Simulation summary

Calculations on the transition state of the gas-phase abstraction Rh(EtCp)(CO)2 + NH2 → Rh(cyclo[C(CH2CH2)CHCHCHCH])(CO)2 + NH3 (doublet path) with ωB97X-D3(BJ) yield a breaking C–H bond length of 1.31 angstrom, a MBO(C–H) for the breaking bond of 0.57, a length of the forming N–H bond of 1.29 angstrom and a BO_Mayer(N–H) of the forming bond of 0.52.

Calculations on the gas-phase abstraction Rh(Me-amd)(CO)2 + NH2 → Rh(CH3NC(CH2)NCH3)(CO)2 + NH3 (Me-amd: N,N'-dimethylacetamidinate) with ωB97X-D3(BJ) yield a reacting C-H bond length in reactant 1 of 1.10 angstrom, a first-reactant Mayer bond order for the C–H bond that undergoes reaction of 0.94, a Hirshfeld atomic charge on rhodium in reactant 1 of 0.22 e and a Hirshfeld partial charge on C at the reaction center of the first reactant of -0.10 e.

With ωB97X-D3(BJ), we obtain for Ta(CH3)3Cl2 + OH → Ta(CH2)(CH3)2Cl2 + H2O (abstraction, gas phase) a reacting C-H bond length in reactant 1 of 1.10 angstrom, a first-reactant Mayer bond order for the C–H bond that undergoes reaction of 0.93, a Hirshfeld atomic charge on tantalum in reactant 1 of 0.68 e and a Hirshfeld partial charge on C at the reaction center of the first reactant of -0.27 e.

Calculations on the gas-phase abstraction NbH3Cp2 + CH3 → NbH2Cp2 + CH4 with ωB97X-D3(BJ) yield a C-H distance (new bond, second product) of 1.10 angstrom, a Mayer bond index for the C-H bond formed in the second product of 1.00 and a Hirshfeld partial charge q(C) in the second product of -0.17 e.

With ωB97X-D3(BJ), we obtain for the oxidative addition MoI4(g) + CH4(g) → MoH(CH3)I4(g) an internuclear distance R(C-H) of the ruptured bond in the reaction product of 2.06 angstrom, a C-H Mayer BO (cleaved bond, product) of 0.00, a newly formed Mo–C bond distance in the product of 2.16 angstrom, a Mayer bond order of the new Mo-C bond in the product of 1.05, a newly formed Mo–H bond distance in the product of 1.62 angstrom and a Mayer bond order of the new Mo-H bond in the product of 0.80.

Calculations on the entrance-channel complex of the gas-phase Al(CH3)2Cl + NH2 → Al(CH2)(CH3)Cl + NH3 abstraction (multiplicity: doublet) with ωB97X-D3(BJ) yield a length of the C–H bond that is cleaved in the reaction of 1.09 angstrom, a Mayer bond order (MBO) of the C–H bond cleaved during the reaction of 0.95, a N–H distance (bond formed in the reaction) of 3.18 angstrom and a MBO of the N–H bond that forms in the reaction of 0.00.

With ωB97X-D3(BJ), we obtain for the gas-phase abstraction Cu(P(CH3)3)(acac) + OH → Cu(CH3C(O)CHC(CH2)O)(P(CH3)3) + H2O (acac: acetylacetonate) a reacting C-H bond length in reactant 1 of 1.10 angstrom, a first-reactant Mayer bond order for the C–H bond that undergoes reaction of 0.96, a Hirshfeld atomic charge on copper in reactant 1 of 0.29 e and a Hirshfeld partial charge on C at the reaction center of the first reactant of -0.12 e.

With ωB97X-D3(BJ), we obtain for the initial complex [Sb(N(CH3)2)3, Cl] of the gas-phase abstraction channel giving Sb(CH3NCH2)(N(CH3)2)2 + HCl (multiplicity: doublet) a length of the C–H bond that is cleaved in the reaction of 1.10 angstrom, a Mayer bond order (MBO) of the C–H bond cleaved during the reaction of 0.95, a Cl–H distance (bond formed in the reaction) of 2.88 angstrom and a MBO of the Cl–H bond that forms in the reaction of 0.00.